DFT results

1. Ra2Ti3Ta4O18 in P21/c: r2SCAN net magnetic moment 0.00 μB per atom
2. Ca2Fe7O11 in C2/m: r²SCAN+U net magnetic moment 0.00 μB per atom
3. Rb16CoFe15F48 in Fmmm: r²SCAN+U net magnetic moment 0.01 μB per atom
4. Ag2PbHgTe2Se2 in C2: HSE06+D3 net magnetic moment 0.00 μB per atom
5. InAsSe in Pnma: r²SCANh net magnetic moment 0.00 μB per atom
6. IrGa15Si8Te8 in C2: r²SCAN+rVV10 net magnetic moment 0.00 μB per atom
7. Li3La2(BO3)3 in P21/c: r2SCAN net magnetic moment 0.00 μB per atom
8. Pb23CrSn8Te32 in Cm: r²SCAN+rVV10 net magnetic moment 0.06 μB per atom
9. Rb2BaOsO6 in R-3: r2SCAN net magnetic moment 0.00 μB per atom
10. Cs2MoS4 in Pnma: r2SCAN net magnetic moment 0.00 μB per atom
11. Hf3GeO8 in I-42m: r²SCAN+rVV10 net magnetic moment 0.00 μB per atom
12. BiSc15Mo8O48 in Fmm2: r²SCANh net magnetic moment 0.00 μB per atom